Calculated properties

| formula | space group | case | theory | remark | result | measured |
|---|---|---|---|---|---|---|
| alpha-cristobalite SiO2 | - | (001)-oriented surface, 10.3-Å-thick slab | HSE06@PBE | - | ionization potential 9.3 eV | SiO2 (amorphous): ionisation energy 9.4 eV |
| IrCuAl2 | - | (110) film, about 8 Å thick, with Ga for the outermost Al | PBEsol | - | work function 4.8 eV | - |
| SiGe3O8 | P3m1 | - | r2SCAN+D3(BJ) | - | energy of formation -2.0 eV per atom | - |
| Bi4Sb4Se3STe8 | - | sheet | PBEsol | doubtful: the cell and its end members may not have kept one structure | energy of mixing from BiSbSeTe2 and BiSbSTe2 as such sheets -0.053 meV/atom | - |
| WMoS3Se | P3m1 | substitutional Nb impurity at the Mo site, substitution level 1/4 | LDA | doubtful: it includes the strain energy of another functional's geometry | substitution energy -0.4 eV | - |
| tetragonal CsHF2 | I4/mcm | Ba substituting for Cs, 1 in 8 | PBE | - | substitution energy 0.7 eV | - |
| Ba2LaTaO6 | R-3 | substitutional W impurity at the Ta site, substitution level 1/4 | WC | doubtful | net spin moment of the cell 0.500 μB; largest spin moment on one atom 0.245 μB | - |
| rhombohedral GeSe | R3m | neutral Se vacancy, 32-atom cell, Ge-rich | SevenNet-0 (machine-learned potential) | doubtful: it includes the strain energy of another functional's geometry | defect formation energy 1.1 eV | - |